Bi4MgO8 (P-1), (001) face
functional: r2SCAN
surface energy: 0.3 J/m²

AgGe2SbTe4 (Pm), (110) face
functional: r2SCAN
surface energy: 0.3 J/m²

Ce2FeRu3 (R-3m), (12-32) face
functional: r²SCAN+rVV10
surface energy: 1.9 J/m²

F8Sb2Zn (C2/m), (001) face
functional: r²SCAN+rVV10
surface energy: 0.2 J/m²

CuAl2-type Ta2Ni (I4/mcm), (310) surface, no spin
functional: r2SCAN
surface energy: 3.0 J/m²

Ca15PbGe16O48 (Cm), (110) surface
functional: r2SCAN
surface energy: 1.2 J/m²

CuGa3Ta2 (P63/mmc), (10-11) face
functional: r2SCAN
surface energy: 1.9 J/m²

Ti2ZnGe3 (Amm2), (001) surface
functional: r2SCAN
surface energy: 1.1 J/m²

NaP2S6Sc (P-31c), (0001) face
functional: r2SCAN
surface energy: 0.0 J/m²

MoNb2O8 (P1), (100) face
functional: r2SCAN
surface energy: 0.7 J/m²

La2MgSi2 (P4/mbm), (110) surface
functional: r2SCAN
surface energy: 1.1 J/m²

AlO4Ru (P21/c), (11-1) face
functional: r2SCAN
surface energy: 1.1 J/m²

Ni5Pt (Cmmm), (111) face
functional: r2SCAN
surface energy: 2.2 J/m²

WC-type NTa, (30-31) face
functional: PBEsol
surface energy: 3.2 J/m²

Rh3Sn2 (P-3m1), (0001) face
functional: r2SCAN
surface energy: 1.2 J/m²

Au2GeTe2S (Cmc21), (100) surface
functional: r²SCAN+rVV10
surface energy: 0.2 J/m²

CuHf2Si4 (Cmcm), (010) face
functional: PBEsol
surface energy: 1.9 J/m²

Ba2YInTe5 (Cmc21), (010) surface
functional: r²SCAN+rVV10
surface energy: 0.4 J/m²

AsS2 (C2), (111) face
functional: r²SCAN+rVV10
remark: perhaps lowered by a distortion
surface energy: 0.5 J/m²

Co2NZr6 (C2/m), (100) face
functional: r2SCAN
surface energy: 1.8 J/m²

CeNiGe (P63/mmc), (11-24) surface
functional: r2SCAN
surface energy: 1.3 J/m²

BiSc2O2 (I4/mmm), (102) surface
functional: r2SCAN
surface energy: 0.8 J/m²

O3P4S6 (P21/m), (001) face
functional: r²SCAN+rVV10
surface energy: 0.1 J/m²

AgSnTm (P63mc), (20-23) face
functional: r²SCAN+rVV10
surface energy: 1.5 J/m²

alpha-AlC2Ti3, (20-21) face
functional: r²SCAN+rVV10
surface energy: 2.5 J/m²

Mg2SnGeN4 (Pc), (210) surface
functional: r²SCAN+rVV10
remark: may be polar
surface energy: 2.0 J/m²

Hf6PtSn2 (P-62m), (10-10) face
functional: r2SCAN
surface energy: 1.9 J/m²

AlCo8Zr3 (R3m), (11-20) face
functional: r2SCAN
surface energy: 2.4 J/m²

HfNb2C2 (Immm), (010) surface
functional: r2SCAN
surface energy: 2.2 J/m²

AlBi12O20 (I23), (110) face
functional: r2SCAN
surface energy: 0.5 J/m²

CdGd2Pt2 (P4/mbm), (100) face
functional: r2SCAN
surface energy: 1.2 J/m²

Cu3Si2Sr (C2/m), (100) face
functional: r2SCAN
surface energy: 1.1 J/m²